Computed values

Task: estimate the PET-MAD-S 1.6 (machine-learned potential) result for BaSrCa2Au4Zn4 in C2/m.
Answer: Voigt–Reuss–Hill shear modulus 15.31 GPa, aggregate Young's modulus Y (VRH) 41.18 GPa, highest Gamma-point phonon wavenumber of the calculated cell 185.1 cm-1, enthalpy of mixing ΔH_mix from the P-3m1 end members BaCaAu2Zn2 and SrCaAu2Zn2 4.769 meV per atom, νH 0.345 and polycrystalline longitudinal sound velocity 2.889 km/s